Relaxed structures from a DFT study of Si on Al's site at the perfect basal screw dislocation in AlN (P63mc)

They can include metastable forms and reference structures, such as a clean host or a free molecule. Learned potentials proposed many of the starting structures, and made any amorphous part.

The defect in the dipole's cell (Al287N288Si, charge -1), relaxed in r2SCAN:
576
Lattice="16.2484 -14.9327 1.5532 16.1962 14.9327 -1.5536 0 0 12.4276" pbc="T T T"
N 22.734 7.189 -0.691
Al 10.13 7.755 -0.591
Al 20.935 7.767 -0.498
N 20.939 9.666 -0.47
N 20.948 4.691 -0.435
Al 11.942 5.278 -0.382
N 11.927 7.172 -0.436
N 17.325 7.179 -0.38
Al 15.531 7.763 -0.363
N 15.531 9.66 -0.364
Al 11.929 10.24 -0.448
Al 17.327 10.247 -0.361
N 15.536 4.691 -0.281
Al 17.334 5.28 -0.296
N 17.321 12.145 -0.293
Al 15.527 12.734 -0.267
N 11.925 2.188 -0.156
N 17.291 2.194 -0.095
Al 15.523 2.79 -0.115
N 15.553 -0.301 0.134
Al 17.345 0.298 0.126
N 20.924 -0.35 0.248
Al 11.962 0.287 0.165
N 3.771 2.193 0.182
Al 29.044 2.788 0.167
N 17.351 -2.799 0.307
Al 15.564 -2.196 0.279
Al 22.672 0.272 0.335
N 25.385 2.184 0.327
N 11.968 -2.797 0.36
Al 20.946 -2.221 0.425
N 10.201 -0.31 0.353
Al 10.181 -2.195 0.499
Al 7.442 2.782 0.521
N 10.17 -5.264 0.615
Al 22.758 -4.685 0.646
N 22.745 -2.793 0.632
N 7.439 4.676 0.587
Al 25.444 5.264 0.574
Al 23.648 7.765 0.847
N 26.383 -5.282 0.941
Al 6.538 -4.675 0.915
N 23.649 4.677 0.909
N 9.214 7.162 0.947
N 6.523 -2.775 0.951
Al 23.632 2.769 1.038
Al 9.224 5.265 0.958
Al 26.389 -2.198 1.059
N 20.03 7.142 1.056
Al 12.834 7.761 1.125
N 12.836 9.653 1.112
Al 20.026 10.247 1.1
N 28.18 -2.802 1.198
Al 4.731 -2.205 1.163
N 26.41 -0.313 1.205
N 9.176 2.182 1.242
N 12.844 4.685 1.198
Al 20.023 5.208 1.152
N 14.628 7.175 1.191
Al 18.238 7.747 1.165
N 18.234 9.652 1.179
Al 14.629 10.245 1.191
Al 6.481 0.317 1.299
N 18.219 4.683 1.26
Al 14.638 5.278 1.258
N 14.628 12.141 1.27
Al 18.224 12.733 1.267
N 4.719 -0.308 1.368
N 31.775 -0.3 1.431
Al 28.167 0.287 1.394
Al 12.834 2.79 1.385
Al 18.225 2.766 1.438
Al 1.115 0.295 1.456
N 19.903 2.126 1.511
N 14.613 2.193 1.453
N 14.643 -12.74 1.663
Al 18.238 -12.141 1.695
N 12.872 -0.305 1.736
N 18.219 -0.332 1.705
Al 14.654 0.293 1.67
Al 20.003 0.319 1.737
N 28.144 2.189 1.711
N 18.256 -10.244 1.841
Al 14.663 -9.657 1.848
N 14.662 -2.793 1.847
Al 4.68 2.799 1.778
N 12.872 -10.248 1.905
Al 20.047 -9.648 1.932
N 14.661 -7.761 1.916
Al 18.254 -7.169 1.939
N 18.256 -5.279 1.935
Al 14.664 -4.686 1.922
Al 12.872 -2.199 1.887
Al 18.249 -2.207 1.86
Al 9.224 0.269 1.899
N 6.434 2.169 1.938
Al 26.362 2.792 1.87
N 20.049 -7.757 2.028
Al 12.867 -7.17 1.981
N 12.87 -5.277 1.997
Al 20.053 -4.692 2.019
N 20.04 -2.806 1.978
N 23.719 -0.319 2.012
N 9.244 -7.76 2.149
N 9.24 -2.777 2.096
N 26.374 4.685 2.085
Al 6.504 5.262 2.13
Al 23.668 -7.178 2.248
N 23.675 -5.28 2.223
Al 9.253 -4.677 2.182
Al 23.674 -2.203 2.2
N 7.459 -5.264 2.442
N 22.734 7.171 2.419
Al 25.469 -4.688 2.479
Al 7.456 -2.193 2.494
Al 22.724 5.264 2.489
Al 10.129 7.756 2.517
N 25.462 -2.793 2.571
N 10.154 4.676 2.559
Al 20.932 7.744 2.594
N 20.938 9.653 2.63
N 3.819 -2.789 2.716
N 7.502 -0.299 2.706
N 22.661 2.171 2.715
N 20.94 4.695 2.711
Al 11.942 5.278 2.725
N 11.926 7.173 2.672
N 17.325 7.174 2.728
Al 15.533 7.761 2.743
N 15.532 9.658 2.742
Al 11.929 10.239 2.659
Al 17.328 10.244 2.74
Al 29.082 -2.201 2.779
Al 25.435 0.273 2.768
Al 10.151 2.791 2.785
N 15.529 4.69 2.828
Al 17.329 5.272 2.805
N 17.322 12.143 2.811
Al 15.528 12.733 2.839
N 29.09 -0.305 2.93
Al 20.885 2.775 2.86
N 2.023 -0.301 2.983
Al 3.805 0.303 2.97
Al 30.868 0.291 3.003
N 11.923 2.188 2.954
N 17.277 2.193 3.024
Al 15.517 2.79 2.992
N 17.338 -12.74 3.224
Al 15.549 -12.146 3.233
N 15.549 -0.302 3.245
Al 17.34 0.301 3.224
N 20.946 -0.319 3.342
Al 11.961 0.287 3.273
N 3.771 2.193 3.288
Al 29.057 2.79 3.274
N 15.564 -10.249 3.385
Al 17.354 -9.653 3.402
N 17.35 -2.794 3.425
Al 15.562 -2.195 3.387
Al 22.697 0.33 3.411
N 25.405 2.189 3.418
N 20.956 -10.237 3.485
Al 11.965 -9.653 3.482
N 11.958 -7.755 3.539
N 17.355 -7.759 3.484
Al 15.561 -7.169 3.471
N 15.562 -5.276 3.477
Al 17.357 -4.683 3.482
N 11.966 -2.798 3.468
Al 20.957 -2.201 3.527
N 10.2 -0.31 3.46
Al 20.959 -7.172 3.601
N 20.965 -5.279 3.589
Al 11.965 -4.69 3.556
Al 10.18 -2.195 3.606
Al 7.441 2.783 3.628
Al 10.161 -7.169 3.688
N 10.168 -5.27 3.718
N 22.748 -2.789 3.74
N 7.438 4.677 3.694
Al 25.451 5.279 3.683
N 22.752 -7.774 3.775
Al 22.759 -4.681 3.755
Al 23.647 7.765 3.948
N 26.383 -5.281 4.048
Al 6.535 -4.679 4.02
N 23.67 4.703 4.031
N 6.522 -2.778 4.057
Al 23.657 2.805 4.111
Al 9.224 5.264 4.066
N 9.214 7.161 4.054
Al 26.391 -2.199 4.167
N 20.023 7.184 4.17
Al 12.834 7.761 4.232
N 12.837 9.653 4.219
Al 20.026 10.245 4.201
N 28.181 -2.802 4.305
Al 4.731 -2.204 4.269
N 26.418 -0.313 4.311
N 12.843 4.685 4.306
Al 20.025 5.283 4.253
N 14.628 7.176 4.298
Al 18.228 7.762 4.271
N 18.229 9.662 4.286
Al 14.629 10.246 4.296
Al 6.481 0.319 4.405
N 9.175 2.182 4.35
N 18.23 4.696 4.368
Al 14.636 5.279 4.366
N 14.629 12.141 4.376
Al 18.224 12.733 4.372
N 4.719 -0.307 4.474
N 31.777 -0.301 4.538
Al 28.175 0.287 4.5
N 19.995 2.203 4.523
Al 12.836 2.79 4.495
Al 18.221 2.789 4.526
Al 1.116 0.295 4.562
N 14.616 2.195 4.567
N 14.651 -12.741 4.771
Al 18.238 -12.141 4.802
N 12.873 -0.303 4.844
N 18.25 -0.295 4.809
Al 14.655 0.296 4.778
Al 20.038 0.322 4.834
N 28.154 2.19 4.815
N 18.256 -10.244 4.948
Al 4.679 2.8 4.885
N 12.874 -10.246 5.008
Al 14.664 -9.655 4.953
Al 20.047 -9.648 5.039
N 14.661 -7.759 5.023
Al 18.257 -7.165 5.046
N 18.26 -5.272 5.043
Al 14.665 -4.683 5.029
N 14.663 -2.789 4.957
Al 12.872 -2.198 4.994
Al 18.259 -2.189 4.965
Al 9.224 0.27 5.006
N 6.433 2.169 5.045
Al 26.378 2.799 4.97
N 20.049 -7.757 5.135
Al 12.867 -7.167 5.086
N 12.871 -5.275 5.103
Al 20.057 -4.678 5.125
N 20.048 -2.785 5.083
N 23.721 -0.293 5.12
N 9.241 -2.777 5.202
N 26.385 4.691 5.188
Al 6.504 5.263 5.237
N 9.248 -7.751 5.257
N 23.677 -5.281 5.329
Al 9.252 -4.678 5.286
Al 23.673 -2.183 5.307
Al 23.668 -7.178 5.354
N 7.459 -5.263 5.546
N 22.733 7.189 5.526
Al 25.468 -4.684 5.586
Al 7.457 -2.192 5.598
Al 22.733 5.286 5.593
Al 10.131 7.755 5.622
N 25.461 -2.787 5.679
N 10.155 4.677 5.666
Al 20.935 7.775 5.701
N 20.941 9.674 5.737
N 3.819 -2.789 5.82
N 7.503 -0.298 5.811
N 22.673 2.204 5.754
N 20.939 4.728 5.807
Al 11.942 5.278 5.833
N 11.927 7.172 5.779
N 17.322 7.183 5.834
Al 15.529 7.765 5.849
N 15.53 9.661 5.849
Al 11.93 10.24 5.765
Al 17.324 10.252 5.847
Al 29.083 -2.2 5.886
Al 25.444 0.273 5.872
Al 10.152 2.792 5.893
N 15.535 4.69 5.934
Al 17.328 5.283 5.911
N 17.32 12.149 5.918
Al 15.526 12.736 5.946
N 29.093 -0.304 6.038
Al 20.919 2.825 5.991
N 2.023 -0.301 6.09
Al 3.804 0.303 6.077
Al 30.869 0.292 6.11
N 11.925 2.189 6.063
N 17.323 2.207 6.124
Al 15.537 2.79 6.096
N 17.34 -12.74 6.331
Al 15.551 -12.145 6.342
Al 17.355 0.311 6.336
N 15.564 -0.293 6.35
Al 11.962 0.288 6.381
N 3.77 2.193 6.395
Al 29.058 2.791 6.385
N 15.565 -10.248 6.49
Al 17.356 -9.651 6.508
N 17.358 -2.779 6.529
Al 15.567 -2.189 6.493
N 20.957 -0.283 6.451
Al 22.717 0.367 6.539
N 25.424 2.191 6.508
N 20.955 -10.237 6.592
Al 11.973 -9.648 6.588
N 11.962 -7.751 6.646
N 17.356 -7.757 6.589
Al 15.563 -7.165 6.577
N 15.566 -5.271 6.583
Al 17.361 -4.674 6.587
N 11.967 -2.795 6.575
Al 20.963 -2.181 6.634
N 10.201 -0.308 6.567
Al 20.958 -7.171 6.707
N 20.964 -5.277 6.694
Al 11.967 -4.686 6.662
Al 10.181 -2.193 6.712
Al 7.441 2.783 6.735
Al 10.166 -7.161 6.793
N 10.17 -5.263 6.823
N 22.746 -2.791 6.84
N 7.438 4.677 6.8
Al 25.462 5.29 6.785
N 22.752 -7.772 6.881
Al 22.757 -4.682 6.856
Al 23.655 7.786 7.047
Al 6.538 -4.669 7.124
N 23.68 4.713 7.124
N 26.385 -5.284 7.152
N 6.524 -2.77 7.162
Al 23.696 2.81 7.152
Al 9.224 5.265 7.172
N 9.214 7.163 7.161
Al 26.393 -2.195 7.277
Al 20.016 5.326 7.338
N 20.016 7.219 7.269
Al 12.834 7.761 7.339
N 12.836 9.654 7.326
Al 20.024 10.251 7.31
N 28.183 -2.801 7.412
Al 4.731 -2.205 7.375
N 26.423 -0.309 7.418
N 12.848 4.684 7.413
N 14.629 7.176 7.406
Al 18.221 7.778 7.376
N 18.225 9.673 7.393
Al 14.628 10.248 7.404
Al 6.481 0.318 7.512
N 9.175 2.182 7.457
N 18.231 4.714 7.473
Al 14.641 5.278 7.473
N 14.627 12.143 7.484
Al 18.223 12.734 7.48
N 4.719 -0.307 7.581
N 31.774 -0.299 7.647
Al 28.175 0.291 7.608
N 20.024 2.242 7.619
Al 12.844 2.79 7.6
Al 18.242 2.811 7.649
Al 1.115 0.295 7.67
N 14.631 2.198 7.669
N 14.651 -12.74 7.878
Al 18.238 -12.141 7.909
N 12.878 -0.3 7.949
N 18.266 -0.28 7.919
Al 14.661 0.298 7.884
N 28.149 2.193 7.924
Al 20.053 0.352 7.956
Al 4.679 2.799 7.992
N 12.88 -10.245 8.113
N 18.256 -10.244 8.054
Al 14.668 -9.653 8.059
Al 20.047 -9.648 8.145
N 14.664 -7.757 8.128
N 18.262 -5.27 8.148
Al 14.667 -4.68 8.135
N 14.666 -2.785 8.061
Al 12.874 -2.195 8.1
Al 18.266 -2.179 8.073
Al 9.224 0.269 8.114
Al 26.367 2.801 8.091
N 20.049 -7.758 8.241
Al 12.871 -7.164 8.192
Al 18.257 -7.164 8.152
N 12.873 -5.272 8.209
Al 20.058 -4.676 8.229
N 20.053 -2.78 8.185
N 23.754 -0.355 8.214
N 6.433 2.169 8.152
N 9.243 -2.771 8.309
N 26.395 4.696 8.288
Al 6.504 5.263 8.343
N 9.254 -7.742 8.361
N 23.677 -5.278 8.434
Al 9.257 -4.669 8.392
Al 23.686 -2.221 8.407
Al 23.668 -7.177 8.46
N 22.74 7.224 8.622
N 7.463 -5.247 8.65
Al 25.474 -4.694 8.693
Al 7.457 -2.191 8.706
N 22.728 2.094 8.691
Al 22.746 5.336 8.674
Al 10.131 7.753 8.731
N 25.472 -2.805 8.786
N 10.155 4.677 8.772
Al 20.936 7.779 8.808
N 20.939 9.677 8.847
N 3.819 -2.784 8.928
N 7.502 -0.297 8.92
N 20.945 4.798 8.862
Al 11.943 5.277 8.939
N 11.928 7.171 8.886
N 17.325 7.187 8.944
Al 11.929 10.24 8.873
Al 29.08 -2.199 8.994
Al 25.44 0.285 8.978
Al 10.153 2.792 8.997
N 15.541 4.691 9.043
Al 17.332 5.288 9.022
Al 15.53 7.767 8.958
N 15.53 9.662 8.957
Al 17.323 10.254 8.957
N 17.32 12.15 9.027
N 29.087 -0.303 9.149
Al 21.044 2.886 9.073
Al 15.525 12.737 9.054
N 2.022 -0.299 9.197
Al 3.805 0.303 9.184
Al 30.865 0.293 9.219
N 11.927 2.189 9.166
N 17.331 2.21 9.231
Al 15.541 2.791 9.205
N 17.339 -12.74 9.439
Al 17.359 0.31 9.447
Al 15.549 -12.145 9.451
N 15.567 -0.292 9.456
Al 11.963 0.288 9.487
N 3.771 2.193 9.502
Al 29.048 2.791 9.496
N 15.564 -10.248 9.599
Al 17.355 -9.652 9.615
N 17.357 -2.784 9.629
Al 15.568 -2.19 9.599
N 20.955 -0.286 9.567
Al 22.734 0.297 9.597
N 25.373 2.204 9.618
N 20.955 -10.237 9.699
Al 11.979 -9.647 9.692
N 17.355 -7.759 9.695
Al 15.563 -7.166 9.684
N 15.565 -5.272 9.689
Al 17.36 -4.677 9.692
N 11.969 -2.794 9.681
Al 20.96 -2.189 9.743
N 10.202 -0.308 9.674
N 11.966 -7.749 9.751
Al 20.959 -7.173 9.812
N 20.964 -5.28 9.797
Al 11.97 -4.684 9.77
Al 10.182 -2.193 9.82
Al 7.442 2.782 9.841
Al 10.172 -7.152 9.899
N 10.172 -5.256 9.929
N 22.746 -2.792 9.949
N 7.438 4.676 9.907
Al 25.487 5.303 9.881
N 22.752 -7.773 9.988
Al 22.757 -4.684 9.965
Al 6.539 -4.672 10.234
Al 23.504 2.891 10.195
N 23.717 4.78 10.19
Al 23.66 7.776 10.16
N 26.385 -5.286 10.263
N 6.524 -2.772 10.271
Al 9.224 5.264 10.279
N 9.213 7.161 10.268
Al 26.388 -2.195 10.381
Al 20.027 5.327 10.429
N 20.024 7.209 10.386
Al 12.834 7.761 10.446
N 12.836 9.654 10.433
Al 20.026 10.25 10.421
N 28.179 -2.8 10.52
Al 4.731 -2.205 10.483
N 26.406 -0.308 10.529
N 12.846 4.685 10.519
N 14.629 7.176 10.512
Al 18.224 7.774 10.488
N 18.228 9.669 10.5
Al 14.628 10.247 10.512
Al 6.481 0.317 10.62
N 9.176 2.182 10.562
N 18.246 4.706 10.582
Al 14.639 5.279 10.58
N 14.627 12.143 10.591
Al 18.223 12.733 10.589
N 4.718 -0.307 10.688
Al 28.162 0.293 10.717
Al 12.84 2.79 10.705
N 31.774 -0.298 10.753
Al 1.115 0.295 10.777
N 14.623 2.196 10.77
N 19.962 2.171 10.756
Al 18.218 2.801 10.782
N 14.645 -12.739 10.987
Al 18.238 -12.142 11.016
N 18.251 -0.303 11.027
Al 14.659 0.297 10.99
N 28.124 2.195 11.031
N 12.876 -0.302 11.055
Al 20.04 0.311 11.103
Al 4.68 2.799 11.099
N 12.875 -10.245 11.225
N 18.256 -10.244 11.161
Al 14.665 -9.655 11.168
N 14.662 -7.759 11.235
Al 14.665 -4.683 11.242
N 14.664 -2.79 11.166
Al 12.874 -2.196 11.208
Al 18.258 -2.196 11.181
Al 9.224 0.269 11.22
Al 26.319 2.796 11.184
Al 20.047 -9.648 11.253
N 20.049 -7.758 11.348
Al 12.868 -7.168 11.302
Al 18.255 -7.169 11.258
N 12.871 -5.275 11.317
N 18.258 -5.278 11.253
Al 20.054 -4.688 11.333
N 20.045 -2.8 11.285
N 23.709 -0.318 11.334
N 6.434 2.169 11.259
N 9.243 -2.775 11.417
N 26.376 4.689 11.406
N 9.267 -7.728 11.466
N 23.676 -5.281 11.542
Al 9.257 -4.676 11.502
Al 23.672 -2.201 11.516
Si 21.318 3.015 11.457
Al 6.504 5.262 11.45
Al 23.668 -7.179 11.568
N 7.462 -5.254 11.764
Al 25.469 -4.689 11.799
Al 7.457 -2.193 11.814
Al 22.767 5.298 11.771
N 25.461 -2.794 11.891
N 10.155 4.677 11.879
N 3.82 -2.786 12.038
N 7.502 -0.298 12.027
Al 29.08 -2.199 12.099
Al 25.417 0.281 12.091
N 22.632 2.079 12.097
Al 10.152 2.791 12.104
N 2.022 -0.3 12.304
N 29.086 -0.302 12.252
Al 3.804 0.302 12.291
Al 30.864 0.292 12.324
N 17.338 -12.74 12.546
Al 15.548 -12.146 12.557
N 15.564 -10.248 12.707
Al 17.354 -9.654 12.723
N 20.956 -10.237 12.806
Al 11.967 -9.656 12.806
N 17.355 -7.76 12.803
Al 15.56 -7.17 12.792
N 15.562 -5.278 12.797
Al 17.357 -4.687 12.798
N 11.962 -7.756 12.862
Al 20.959 -7.173 12.92
N 20.963 -5.28 12.906
Al 11.967 -4.688 12.878
Al 10.168 -7.163 13.014
N 22.752 -7.773 13.095
